Computed values

Q: What does rev-vdW-DF2 give for the surface dissociation step CHCHCHCH* + * → CHCHCCH* + H* on Hf/N-terminated HfN(100)?
A: The C-H distance in the transition state (breaking bond) is 1.50 Å, the magnitude of the transition state's imaginary frequency (rigid slab) is 791 cm-1, the net Bader charge on the adsorbate in the transition state is -1.89 e and the zero-point correction to the forward barrier is -0.18 eV.

Q: What does rev-vdW-DF2 give for the cleavage of CH₃N(CH₂)CH₃* into CH₃N(CH)CH₃* and H* on the Al/Cu-terminated (101) surface of θ-phase CuAl₂?
A: The C-H distance in the transition state (breaking bond) is 1.76 Å, the magnitude of the transition state's imaginary frequency (rigid slab) is 611 cm-1, the net Bader charge on the adsorbate in the transition state is -0.72 e and the zero-point correction to the forward barrier is -0.19 eV.

Q: What does rev-vdW-DF2 give for the reaction Ru(Me-amd)* → Ru(CH3NC(CH3)NCH2)* + H* on Al/Ru-terminated RuAl(110) (Me-amd: N,N'-dimethylacetamidinate)?
A: The C-H distance in the transition state (breaking bond) is 1.46 Å, the magnitude of the transition state's imaginary frequency (rigid slab) is 807 cm-1, the net Bader charge on the adsorbate in the transition state is -1.12 e and the zero-point correction to the forward barrier is -0.15 eV.

Q: What does rev-vdW-DF2 give for CH₂CH(CH₂)O* + O* -> CH₂CH(CH)O* + OH* on Ir (100)?
A: The C-H distance in the transition state (breaking bond) is 1.44 Å, the H-O distance in the transition state (forming bond) is 1.23 Å, the magnitude of the transition state's imaginary frequency (rigid slab) is 1563 cm-1, the net Bader charge on the adsorbate in the transition state is -1.21 e and the zero-point correction to the forward barrier is -0.17 eV.

Task: estimate the rev-vdW-DF2 result for the reaction Ti(N(CH3)2)3(Cp)* → Ti(cyclo[CCHCHCHCH])(N(CH3)2)3* + H* on Si-terminated C54-TiSi2(111) precovered with 17.6 Ti per nm² (1.82 nm² cell) (remark: the program warned about an electronic state).
Answer: C-H distance in the transition state (breaking bond) 1.54 Å, magnitude of the transition state's imaginary frequency (rigid slab) 790 cm-1 and zero-point correction to the forward barrier -0.08 eV

Task: estimate the rev-vdW-DF2 result for the reaction Ni(dmap)2* → Ni(CH3N(CH3)CHCH(CH3)O)(dmap)* + H* on Ni/Si-terminated NiSi(111) precovered with 1.3 dmap per nm² (1.54 nm² cell, dmap: 1-dimethylamino-2-propoxide) (remark: further bonds break past the saddle).
Answer: C-H distance in the transition state (breaking bond) 1.91 Å, magnitude of the transition state's imaginary frequency (rigid slab) 402 cm-1, net Bader charge on the adsorbate in the transition state -1.55 e and zero-point correction to the forward barrier -0.20 eV

Task: estimate the rev-vdW-DF2 result for the reaction of 1,3-cyclohexadiene (chd*) to cyclo[CH₂CHCHCHCHCH]* + H* on N(CH₃)₂-covered Mo(110) with 3.6 N(CH₃)₂ per nm² (1.12 nm² cell, chd: 1,3-cyclohexadiene) (remark: the layer rearranges into a higher form than its reference, and a lower one may exist).
Answer: C-H distance in the transition state (breaking bond) 1.49 Å, magnitude of the transition state's imaginary frequency (rigid slab) 787 cm-1, net Bader charge on the adsorbate in the transition state -1.19 e and zero-point correction to the forward barrier -0.12 eV

Task: estimate the rev-vdW-DF2 result for the reaction Rh(acac)3* → Rh(CH3C(O)CC(CH3)O)(acac)2* + H* on Al/Rh-terminated RhAl(110) (acac: acetylacetonate) (remark: the barrier may be far too high, as the path may not begin at the reactant's lowest pose).
Answer: C-H distance in the transition state (breaking bond) 1.51 Å, magnitude of the transition state's imaginary frequency (rigid slab) 652 cm-1, net Bader charge on the adsorbate in the transition state -1.90 e and zero-point correction to the forward barrier -0.17 eV

Task: estimate the rev-vdW-DF2 result for the loss of one H atom from adsorbed Rh(CH₂CHCH₂)(CO)₂ to the Rh(211) surface, leaving Rh(CH₂CHCH)(CO)₂* and H*, at a CH₂CHCH₂ precoverage of 1.9 per nm² (in-plane cell area 1.07 nm²).
Answer: C-H distance in the transition state (breaking bond) 1.62 Å, magnitude of the transition state's imaginary frequency (rigid slab) 805 cm-1, net Bader charge on the adsorbate in the transition state -0.49 e and zero-point correction to the forward barrier -0.10 eV

Q: What does rev-vdW-DF2 give for the loss of one H atom from adsorbed CH₃CH(CH₃)OH to the Ru(0001) surface, leaving CH₃C(CH₃)OH* and H*, at a CH₂CHCH₂ precoverage of 2.9 per nm² (in-plane cell area 1.02 nm²)?
A: The C-H distance in the transition state (breaking bond) is 1.56 Å, the magnitude of the transition state's imaginary frequency (rigid slab) is 948 cm-1, the net Bader charge on the adsorbate in the transition state is -0.20 e and the zero-point correction to the forward barrier is -0.17 eV.

Q: What does rev-vdW-DF2 give for CH₃CH₂CH₃* → CH₃CH₂CH₂* + H* on Al/Cu-terminated η2-CuAl(001) (axes b < c < a)?
A: The C-H distance in the transition state (breaking bond) is 1.58 Å, the magnitude of the transition state's imaginary frequency (rigid slab) is 1180 cm-1, the net Bader charge on the adsorbate in the transition state is -0.57 e and the zero-point correction to the forward barrier is -0.17 eV.

Q: What does rev-vdW-DF2 give for surface decomposition of N(CH₃)₂* to CH₃NCH₂* + H* on the Al termination of Ni₂Al₃(101̄1) (remark: the barrier may be too low, as DFT didn't follow the whole path)?
A: The C-H distance in the transition state (breaking bond) is 2.08 Å, the magnitude of the transition state's imaginary frequency (rigid slab) is 73 cm-1, the net Bader charge on the adsorbate in the transition state is -0.93 e and the zero-point correction to the forward barrier is -0.15 eV.